Computed values

- RbPb2AsBr2 (P-6m2, #187): MACE-MPA-0 (machine-learned potential) Voigt–Reuss–Hill shear modulus 10.89 GPa, polycrystalline Young's modulus (Hill) 28.35 GPa, elastic constant C11 33.89 GPa, elastic constant C12 18.25 GPa, elastic constant C13 15.92 GPa, elastic constant C33 47.72 GPa
- Zr2O2STe (P21): HSE06@PBE theoretical bandgap 2.56 eV
- SnScSbTe4, neutral Te vacancy (VTe) (next to 3 Sb) in a sheet, 28-atom cell, from the pure elements: SevenNet-l3i5+D3(BJ) (machine-learned potential) E_form 1.12 eV
- Al2PAs (P3m1), neutral As vacancy (site 2 of 2), 32-atom cell: r²SCAN0 theoretical electronic gap between occupied and empty levels 0.000 eV
- 1T-TiSe2, nanosheet, 2 layers: DFT (LDA) work function Φ 5.62 eV
- Mg2SnSiN4 (I-4, #82): DFT-PBE (remark: without LO-TO splitting) highest Γ-point phonon frequency 749 cm^-1
- beta-Li3PO4 (Pmn21, #31), As atom occupying a P lattice site (AsP), 1 in 4: WC (remark: doubtful: it includes the strain energy of another functional's geometry) substitution energy 4.34 eV
- HfZrSi2O8 (I-4m2), Ta substituting for Hf, 1 in 4: SevenNet-0 (machine-learned potential) substitution energy 2.57 eV